Computed values

## Pd5InGe (P4/mmm), Zn substituting for Pd (12-fold site), 1 in 20
r2SCAN meta-GGA results
substitutional energy: -0.14 eV

## PuNa5O6 (C2/m), oxygen-site phosphorus (P(O)) (site 1 of 2), 1/18 substitution
r2SCAN meta-GGA results
remark: doubtful: it includes the strain energy of another functional's geometry
substitutional energy: 6.11 eV

## perovskite TiYO3 (Pnma), oxygen-site chlorine (Cl(O)) (5-fold site), 1/24 substitution
DFT (PBEsol) results
substitutional energy: 4.77 eV

## Al8AsSb7 (P3m1), antimony-site phosphorus (P(Sb)) (site 2 of 7), 1/21 substitution
PET-OMAD-S (machine-learned potential) results
substitutional energy: -0.69 eV

## PtTe2 (P-3m1), Ag substituting for Pt, 1 in 9
HSE06 hybrid DFT results
substitutional energy: 1.78 eV

## L12 InPt3 (Pm-3m), platinum-site iridium (Ir(Pt)), 1/24 substitution
r2SCAN+SOC results
remark: doubtful: it includes the strain energy of another functional's geometry
substitutional energy: 0.85 eV

## Ti5Hf3Si8 (Pm), silicon-site gallium (Ga(Si)) (site 4 of 8), 1/16 substitution
PET-MAD-S 1.6 (machine-learned potential) results
substitutional energy: 0.51 eV

## Cu3AgLa2As4 (C222), arsenic-site germanium (Ge(As)) (site 2 of 3), 1/12 substitution
HSE06 hybrid DFT results
remark: doubtful: it includes the strain energy of another functional's geometry
substitutional energy: 0.31 eV

## Sn2V5Ti (P-4m2), tin-site aluminum (Al(Sn)), 1/8 substitution
PET-MAD-S 1.6 (machine-learned potential) results
substitutional energy: -0.17 eV

## Fe10O11 (P-1), iron-site osmium (Os(Fe)) (site 3 of 5), 1/20 substitution
DFT (PBEsol) results
remark: not the ground state
substitutional energy: 2.46 eV

## SnPb3S4 (Pm), tin-site antimony (Sb(Sn)), 1/4 substitution
HSE06 hybrid DFT results
remark: doubtful: it includes the strain energy of another functional's geometry
substitutional energy: 1.23 eV

## Ga6AsSb5 (R3), Al substituting for Ga (site 4 of 4), 1 in 12
vdW-DF2 results
remark: doubtful: it includes the strain energy of another functional's geometry
substitutional energy: -0.43 eV

## Al5Ga3N4P4 (Pm), gallium-site mercury (Hg(Ga)) (next to 3 N and 1 P), 1/6 substitution
GAM results
substitutional energy: 2.31 eV

## Sc2Si3 (Fdd2), scandium-site tantalum (Ta(Sc)), 1/12 substitution
r2SCAN+SOC results
remark: doubtful: it includes the strain energy of another functional's geometry
substitutional energy: 1.17 eV

## OII-HfO2, hafnium-site calcium (Ca(Hf)), 1/16 substitution
DFT (PBEsol) results
remark: doubtful
substitutional energy: 6.12 eV

## Ti5Ge3 (P63/mcm), germanium-site gold (Au(Ge)), 1/12 substitution
HSE06 hybrid DFT results
substitutional energy: 1.65 eV

## CdY2Ge2 (P4/mbm), germanium-site gallium (Ga(Ge)), 1/12 substitution
HSE06 hybrid DFT results
substitutional energy: 0.33 eV

## Sr3AlO (Pm-3m), N substituting for O, 1 in 8
SCAN results
remark: doubtful: it includes the strain energy of another functional's geometry
substitutional energy: 4.23 eV

## Pd2Ti (I4/mmm), titanium-site zirconium (Zr(Ti)), 1/9 substitution
r2SCAN meta-GGA results
substitutional energy: -0.26 eV

## fluorite-type Al2Pt, platinum-site chromium (Cr(Pt)), 1/8 substitution
PET-OMat-S (machine-learned potential) results
substitutional energy: 3.91 eV

## ZnN2F2 (C2/m), zinc-site gallium (Ga(Zn)), 1/7 substitution
r2SCAN+D3(BJ) results
remark: doubtful
substitutional energy: 1.77 eV

## fluorite-type CoSi2, silicon-site niobium (Nb(Si)), 1/16 substitution
optB88-vdW results
substitutional energy: 0.02 eV

## SnTaSSe3 (P3m1), sulfur-site chlorine (Cl(S)), 1/4 substitution
rev-vdW-DF2 results
substitutional energy: -0.52 eV

## MoSi2-type Au2Al (I4/mmm), Ge substituting for Al, 1 in 16
r2SCAN+SOC results
substitutional energy: 1.67 eV

## Sn2GeTe4 (P-1), tin-site antimony (Sb(Sn)), 1/10 substitution
MACE-MPA-0 (machine-learned potential) results
substitutional energy: 0.19 eV

## TiCaF6 (C2/m), calcium-site strontium (Sr(Ca)), 1/4 substitution
r2SCAN+rVV10 results
remark: doubtful: the cells may differ in a second way, such as a distortion that only some of them made, so their differences needn't come from the stated change
substitutional energy: -0.30 eV

## Sc3NiAu2 (P4/mmm), Pt substituting for Au, 1 in 8
r2SCAN+SOC results
substitutional energy: -0.82 eV

## Ca2MgCu2 (P-3m1), Pb substituting for Mg, 1 in 6
DFT (PBEsol) results
substitutional energy: 0.02 eV

## Pt2Ca5 (P-1), calcium-site scandium (Sc(Ca)) (10-fold site), 1/20 substitution
MACE-MPA-0 (machine-learned potential) results
substitutional energy: 0.26 eV

## YB6 (Pm-3m), yttrium-site bismuth (Bi(Y)), 1/8 substitution
MS-PBEl results
remark: doubtful: it includes the strain energy of another functional's geometry
substitutional energy: 6.17 eV

## SnZn2Ag2 (P4/mbm), zinc-site gold (Au(Zn)), 1/12 substitution
BEEF-vdW results
remark: doubtful: it includes the strain energy of another functional's geometry
substitutional energy: -0.43 eV

## Al2Ru (I4/mmm), ruthenium-site cadmium (Cd(Ru)), 1/16 substitution
HSE06 hybrid DFT results
substitutional energy: 4.31 eV